Computed values

compound	symmetry	case	functional	remark	result	observed
ZrFeCoSi	P4222	-	PET-OMat-S (machine-learned potential)	-	formation energy -0.34 eV per atom	-
C6H6BrN	P21/m	-	r²SCAN+D3(BJ)	doubtful	electron effective mass 4.23 electron masses	-
GaYCl6	R-3	-	r²SCAN	-	shear modulus (Hill average) 20.50 GPa; Young's modulus (Hill average) 49.89 GPa; elastic constant C11 50.63 GPa; elastic constant C12 7.30 GPa; elastic constant C13 22.92 GPa	-
body-centered cubic niobium metal	-	-	GW (G₀W₀@PBEsol)	-	calculated band gap 0.00 eV	band gap = 0 eV (a metal, no gap)
Zn3AuSr4	Pmm2	-3% biaxial strain parallel to (001)	HSE	-	volume 31.3 Å³ per atom	-
Sb2Se2Te	R-3m	-1% uniaxial strain along [0001]	rVV10	-	energy relative to the unstrained cell 0.333 meV/atom; uniaxial stress, positive in tension -0.364 GPa	-
Cr3Cu	Cmmm	-	RPA@r²SCAN	-	formation energy 0.14 eV per atom	-
NbRb3Te4	I-43m	-	DSH	-	calculated band gap 2.50 eV	-
NiZr2GeSi	C2/m	+2.4% biaxial strain parallel to (001)	DFT-LDA	-	calculated band gap 0.00 eV	-
Sn4Ge2Se3Te3	P2/m	+1% biaxial strain parallel to (001)	GGA-PBEsol	-	energy relative to the unstrained cell 1.231 meV/atom; mean in-plane stress, positive in tension 0.769 GPa	-
GaCo2Mg2	Immm	-	r²SCAN	-	density of states within about 0.2 eV of the Fermi level 0.557 states/eV per atom; spin polarisation near the Fermi level -25.65 %; largest spin moment on one atom 1.106 μB	-
NiPtPdTe6	P312	-	MACE-MPA-0 (machine-learned potential)	-	formation energy -0.35 eV per atom	-
rhombohedral AlBiO3	-	+2% biaxial strain parallel to (10-10)	DD-r²SCANH	doubtful: the step to a band edge, which was taken from another method's bands, may not hold here	calculated band gap 4.85 eV	-
MoTa4Zr	Amm2	-	r²SCAN	-	calculated band gap 0.00 eV	-
AgCo4Rh3	Pmm2	-	SevenNet-0 (machine-learned potential)	without LO-TO splitting	highest zone-center phonon 248 cm⁻¹	-
Sr7Bi3O2	I4/mmm	-	HSE	-	volume 30.5 Å³ per atom	-
Pt4SnS3Se7	P3m1	-	r²SCAN+D3(BJ)	-	lattice constant a 3.691 Å; lattice constant c 26.94 Å; density 8.088 g/cm³; mean distance to the nearest neighbour 2.508 Å	-
Sc4S2TeSeCl4	Cm	-	HSE06+D3	-	mean distance from the Sc site to its 6 nearest neighbours 2.626 Å	-
Pd2Co7La3	R-3m	in the unit cell of La3Ir7Pd2	r²SCAN	-	magnetic moment 0.81 μB per atom	-
PbBi2FeO6	R3	-	r²SCAN	-	magnetic moment 0.32 μB per atom	-
BWO	C2/m	ε_[010] = -4.5%, uniaxial	AK13	doubtful	hole mass (harmonic mean over directions) 2.792 m_e	-
Al3ZnCo4	P4/mmm	in the unit cell of Co4ZnGa3	GGA-PBEsol	-	bulk modulus 181 GPa	-
Ni3Pt2Si4	P3m1	-	r²SCAN	-	formation energy -0.35 eV per atom	-
AlAg2Ti	P4/mmm	-	DFT-LDA	-	magnetic moment 0.00 μB per atom	-
InGa3Al2N6	C222	-	PET-OMAD-S (machine-learned potential)	-	bulk modulus 176 GPa	-
CdMgRb2F6	Fm-3m	-2% biaxial strain parallel to (001)	HSE	-	calculated band gap 7.34 eV	-
Ni2PtCoSi4	I4mm	I4mm-ordered, unlike-pair fraction 20%	HISS	-	density of states within about 0.4 eV of the Fermi level 0.185 states/eV per atom	-
In2CuNi3	P3m1	in the unit cell of Au3CuIn2	BEEF-vdW	doubtful: a control may not isolate what it is meant to, or may not be quite as described	density of states within about 0.2 eV of the Fermi level 1.130 states/eV per atom; spin polarisation near the Fermi level -17.74 %; largest spin moment on one atom 0.122 μB	-
cadmium aluminate	Imma	+4.5% equibiaxial strain in (001), other strain components zero	HSE	-	calculated smallest direct gap 3.237 eV; hole mass (harmonic mean over directions) 1.094 m_e; energy relative to the unstrained cell 48.45 meV/atom; mean in-plane stress, positive in tension 14.68 GPa	-
Cs2IrF6	P-3m1	-	PBEsol+SOC	doubtful	calculated smallest direct gap 0.420 eV	-
Pb2HgCa4	R-3m	-	r²SCAN	-	elastic constant C44 24.83 GPa; Poisson's ratio (Hill average) 0.212; longitudinal speed of sound in a polycrystal 3.426 km/s; transverse speed of sound in a polycrystal 2.070 km/s; elastic Debye temperature 214.4 K	-
Cu4ZrMg	F-43m	-	PET-OMAD-S (machine-learned potential)	-	formation energy -0.17 eV per atom	-